Computed values

C32H26P2O4 in No. 2 / rVV10 / volume per atom 9.4 Å³ per atom
TaNbN2 in Imm2, -3% biaxial strain in the (001) plane / GW (G₀W₀@PBE) / computed E_g 0.48 eV
MnFe2PtCo2 in No. 65 / GAM (remark: doubtful: it includes the strain energy of another functional's geometry) / formation energy from the elements -0.14 eV atom⁻¹
Nb3Mo13 in No. 38 / optB88-vdW (remark: doubtful) / electronic density of states near the Fermi level (within about 0.4 eV) 0.540 states/eV per atom
NbTa4PtAl2 in No. 6 / DFT (r2SCAN) / volume per atom 16.8 Å³ per atom
GaP in No. 166, +4.5% shear, axes [11-20] and [1-100] / DFT-PBEsol (remark: doubtful) / ε(0) 13.9; vs experiment: unstrained GaP (F-43m): static permittivity = 11 (298 K)
AuGeSb in No. 216 / DFT (LDA) / electronic density of states near the Fermi level (within about 0.2 eV) 0.285 states/eV per atom / mean carrier speed at the Fermi energy 7.778 10⁵ m/s
Hg2Mg5S4Se3 in R3m, +4.5% biaxial strain in the (11-20) plane / hybrid DFT (HSE06) / unit-cell parameter c 74.00 Å / crystallographic density D_x 3.994 g/cm³ / average distance from each atom to its closest neighbor 2.556 Å / shortest S–neighbor distance in the first coordination shell 2.511 Å / maximum distance from S to its first-shell neighbors 2.624 Å / out-of-plane strain ε_⊥ for the (11-20) orientation -3.854 %